Formula & Space group & Case & experimental value & Theory & Result \\
\hline
scandium borate & Cmcm & - & - & r2SCAN meta-GGA & shear modulus 64 GPa; Young's modulus 169 GPa \\
MnLiN & P4/nmm & - & - & r2SCAN meta-GGA & density 4.13 g/cm³; cohesive energy 3.74 eV/atom \\
ScNaTe2 & R-3m & - & - & diffusion Monte Carlo on cohesion (with LDA's fixed nodes) & cohesive energy by diffusion Monte Carlo 3.82 eV per atom \\
tetragonal AgI & P4/nmm & no spin & AgI (iodargyrite, P63mc): formation enthalpy -14.91 kcal/mol, or -0.3233 eV/atom (298 K) & r2SCAN+rVV10 & formation energy -0.3 eV per atom \\
Ta17CrN9 & Cm & - & - & r2SCAN meta-GGA & largest atomic moment 2.37 μB; lead of parallel spins over the best other order -24 meV per magnetic atom \\
TiMnCa2Sr2Ge2O12 & P1 & (011) surface & - & r2SCAN meta-GGA & surface energy 1.4 J/m² \\
MgZn4Te5 & R3m & - & - & HSE06+D3 & magnetic moment 0.0 μB per atom \\
alpha-MnMoO4-type CrVO4 & C2/m & - & - & r2SCAN+U & magnetic moment 0.0 μB per atom \\
Pd5Ni2Ca9Li2N4 & Pmm2 & - & - & r2SCAN meta-GGA & largest atomic moment 0.66 μB; magnetisation 0.00 T; size of the spin polarisation at Fermi level 0.00 %; lead of parallel spins over the best other order -12 meV per magnetic atom \\
Fe6C & C2/m & - & - & r2SCAN meta-GGA & self-consistent anisotropy field in r2SCAN 0.1 T; self-consistent magnetic hardness κ in r2SCAN 0.16; self-consistent bound on the energy product in r2SCAN 206 kJ/m³; magnetisation μ0M in r2SCAN 2.29 T \\
TaMgN2 & R-3m & - & - & r2SCAN meta-GGA & magnetic moment 0.0 μB per atom \\
NiSr4O5 & Immm & - & - & r2SCAN+U & density 5.29 g/cm³; energy above competing phases 30 meV/atom \\